DFT results

HfO₂ in the orthorhombic Pbcn structure with 3.12% Be on the cation sublattice and 1.56% charge-compensating vacancies on the O sublattice, film constrained in plane to the (001) net of the polar phase, biaxially strained by -2%, own lowest-energy orientation, alloy modeled by one Hf₃₁BeO₆₃ SQS by r2SCAN meta-GGA (remark: not checked against measurements) -> energy relative to the polar orthorhombic Pca2_1 film -11.1 meV per formula unit
tetragonal (P42/nmc) ZrO2 with uncompensated vacancies on 3.12% of the O sites, clamped to the polar phase's (001) plane at 0% biaxial strain, in its own lowest orientation, Zr32O62 cell by HSE06 on r²SCAN+rVV10 geometries (remark: the same calculation in r2SCAN+rVV10 missed its lab check) -> energy relative to the polar orthorhombic Pca2_1 film 29.9 meV per formula unit
polar orthorhombic ZrO₂ (space group 29) with cation-site Lu at 6.25% and compensating O vacancies on 1.56% of the O sublattice, film constrained in plane to the (001) net of the polar phase, biaxially strained by 0%, own lowest-energy orientation, alloy modeled by one Zr₃₀Lu₂O₆₃ SQS by DFT (PBEsol) (remark: not checked against measurements) -> energy relative to the polar orthorhombic Pca2_1 film 0.0 meV per formula unit
polar orthorhombic (Pca21) ZrO2 with Zn on 3.12% of the cation sites and compensating vacancies on 1.56% of the O sites, clamped to the polar phase's (001) plane at 0% biaxial strain, in its own lowest orientation, one quasi-random Zr31ZnO63 cell by r2SCAN meta-GGA (remark: not checked against measurements) -> energy relative to the polar orthorhombic Pca2_1 film 0.0 meV per formula unit
polar orthorhombic HfO₂ (space group 29) with cation-site Gd at 6.25% and compensating O vacancies on 1.56% of the O sublattice, film constrained in plane to the (001) net of the polar phase, biaxially strained by -3%, own lowest-energy orientation, alloy modeled by one Hf₃₀Gd₂O₆₃ SQS by r2SCAN meta-GGA (remark: not checked against measurements) -> energy relative to the polar orthorhombic Pca2_1 film -61.0 meV per formula unit
polar orthorhombic HfO₂ (space group 29) with cation-site Al at 12.5% and compensating O vacancies on 3.12% of the O sublattice, film constrained in plane to the (111) net of the polar phase, biaxially strained by 0%, own lowest-energy orientation, alloy modeled by one Hf₂₈Al₄O₆₂ SQS by r2SCAN meta-GGA (remark: not checked against measurements; a more distorted form of the stress-free polar phase is lower) -> energy relative to the polar orthorhombic Pca2_1 film 0.0 meV per formula unit
Lu-doped antipolar orthorhombic Pbca Hf₀.₅Zr₀.₅O₂ with 6.25% Lu on the cation sites and 1.56% charge-compensating O vacancies on the O sites, film constrained in plane to the (111) net of the polar phase, biaxially strained by +2%, own lowest-energy orientation, alloy modeled by one Hf₁₅Zr₁₅Lu₂O₆₃ SQS by DFT (PBEsol) (remark: not checked against measurements) -> energy relative to the polar orthorhombic Pca2_1 film -6.6 meV per formula unit
tetragonal (P42/nmc) phase of Hf₀.₅Zr₀.₅O₂ doped with Sc on 12.5% of cation sites, with 3.12% of the O sites vacant for charge compensation, film constrained in plane to the (111) net of the polar phase, biaxially strained by +2%, own lowest-energy orientation, alloy modeled by one Hf₁₄Zr₁₄Sc₄O₆₂ SQS by r2SCAN meta-GGA (remark: the same calculation in r2SCAN+rVV10 missed its lab check; the polar phase is strongly distorted; the tetragonal cell is distorted, and is tetragonal only on average) -> energy relative to the polar orthorhombic Pca2_1 film -12.1 meV per formula unit
HfO₂:Ba (6.25 cat%) in the monoclinic P21/c phase with compensating V_O on 3.12% of sites, film constrained in plane to the (111) net of the polar phase, biaxially strained by +2%, own lowest-energy orientation, alloy modeled by one Hf₃₀Ba₂O₆₂ SQS by r2SCAN meta-GGA (remark: not checked against measurements; the monoclinic phase is strongly distorted) -> energy relative to the polar orthorhombic Pca2_1 film 10.3 meV per formula unit
tetragonal (P42/nmc) phase of ZrO₂ doped with La on 6.25% of cation sites, with 1.56% of the O sites vacant for charge compensation, film constrained in plane to the (111) net of the polar phase, biaxially strained by -1%, own lowest-energy orientation, alloy modeled by one Zr₃₀La₂O₆₃ SQS by r²SCAN+rVV10 (remark: this method missed its lab check) -> energy relative to the polar orthorhombic Pca2_1 film -7.9 meV per formula unit
monoclinic (P21/c) HfO2 with Sc on 12.5% of the cation sites and compensating vacancies on 3.12% of the O sites, clamped to the polar phase's (001) plane at +2% biaxial strain, in its own lowest orientation, one quasi-random Hf28Sc4O62 cell by DFT (PBEsol) (remark: not checked against measurements) -> energy relative to the polar orthorhombic Pca2_1 film -88.9 meV per formula unit
polar orthorhombic (Pca21) ZrO2 with La on 6.25% of the cation sites and Nb on 6.25% of the cation sites, clamped to the polar phase's (001) plane at -2% biaxial strain, in its own lowest orientation, one quasi-random Zr28La2Nb2O64 cell by r²SCAN+rVV10 (remark: not checked against measurements) -> energy relative to the polar orthorhombic Pca2_1 film -21.5 meV per formula unit